When hole-type charge carriers in BaBAsO<sub>5</sub> [No. 152] is calculated with HSE06 + SOC, the Seebeck coefficient at 900 K and a carrier concentration of 1e+18 cm⁻³ is 738 μV K⁻¹, the Seebeck coefficient at 900 K and a carrier concentration of 1e+19 cm⁻³ is 540 μV K⁻¹, the Seebeck coefficient at 900 K and a carrier concentration of 1e+20 cm⁻³ is 340 μV K⁻¹ and the Seebeck coefficient at 900 K and a carrier concentration of 1e+21 cm⁻³ is 130 μV K⁻¹.